When tetragonal SrCuPtGe<sub>2</sub> [I-4m2] is calculated with r2SCAN, the volume is 19.3 Å³ per atom.
We ran SOGGA on neutral In on the Ag site (In<sub>Ag</sub>) (10-fold site) in rhombohedral Ag<sub>12</sub>In<sub>6</sub>Sn [R-3] (calculated in a cell of 38 atoms) and found that its density of states within about 0.4 eV of the Fermi level is 0.296 states/eV per atom.
When orthorhombic La<sub>5</sub>As<sub>4</sub>Sb [Immm] is calculated with r2SCAN, the lattice constant a is 4.428 Å, the lattice constant b is 6.286 Å and the lattice constant c is 22.20 Å.
We ran r²SCAN+SOC on the (10-10) surface of trigonal Sc<sub>2</sub>Rh<sub>3</sub>Ga [P-3m1] (11.4 Å slab) and found that its work function is 3.80 eV.
We ran r2SCAN on the (001) surface of monoclinic NiAu<sub>2</sub> [C2/m] (13.4 Å slab) and found that its calculated band gap is 0.00 eV.
When a Mn substitutional on Ni (Mn<sub>Ni</sub>) in tetragonal MgNi<sub>2</sub>P<sub>2</sub> [I4/mmm] (1 out of 10) is calculated with LDA, the density of states within about 0.4 eV of the Fermi level is 0.457 states/eV per atom.
We ran mBEEF on a neutral O interstitial defect (O<sub>i</sub>) in tetragonal Ru<sub>2</sub>CuAl<sub>3</sub> [P4/mmm] (calculated in a cell of 24 atoms) (remark: doubtful) and found that its density of states within about 0.4 eV of the Fermi level is 0.283 states/eV per atom.
We ran vdW-DF2 on InGaSSe2 [R3m] and found that its lowest optical phonon at the zone centre (negative if imaginary) is 30.80 cm⁻¹.
When the (11-20) surface of trigonal KNaGe<sub>2</sub>As<sub>2</sub> [P3m1] (7.6 Å slab) is calculated with HSE06, the mean distance to the nearest neighbour is 2.634 Å, the distance between the film's outermost nuclei is 7.111 Å and the shortest distance between two atoms is 2.372 Å.
We ran MS0 on a Pb substitutional on Ge (Pb<sub>Ge</sub>) (5-fold site) in tetragonal GeTe (germanium telluride) [P4/m] (1 out of 16) and found that its calculated gap between filled and empty levels is 0.000 eV.
When As substituting for O in rutile SnO2 [P42/mnm] (1 in 16) is calculated with PBEsol+SOC (remark: doubtful: the k-mesh, or the interpolation on it, may be too coarse), the net spin moment of the cell is 0.924 μB.
We ran vdW-DF3-opt2 on a slab model of the (100) surface of HfPd<sub>2</sub>Cu (approximately 8 Å in thickness, {110}-oriented in the parent tetragonal frame, lithium in place of the outermost copper) and found that its work function is 4.16 eV.
When a neutral Au vacancy (V<sub>Au</sub>) (site 1 of 3) in orthorhombic NiAu<sub>5</sub>Cu<sub>6</sub> [Cmmm] (calculated in a cell of 36 atoms) is calculated with r²SCAN+rVV10+SOC, the density of states within about 0.4 eV of the Fermi level is 0.351 states/eV per atom.
When an ultrathin sheet of monoclinic MgSn<sub>3</sub>O<sub>4</sub> [C2/m] (2 monolayers) is calculated with HSEsol, the calculated band gap is 2.19 eV.
When a S substitutional on Te (S<sub>Te</sub>) (3-fold site) in orthorhombic AgTe<sub>3</sub>I [Pmna] (1 out of 24) is calculated with LDA, the calculated widest gap near the Fermi level is 0.883 eV and the calculated gap between filled and empty levels is 0.883 eV.
We ran r²SCAN+rVV10 on a neutral Sc vacancy (V<sub>Sc</sub>) (14-fold site) in hexagonal Sc<sub>6</sub>NiGa<sub>2</sub> [P-62m] (calculated in a cell of 27 atoms) (remark: doubtful) and found that its net spin moment of the cell is 5.489 μB.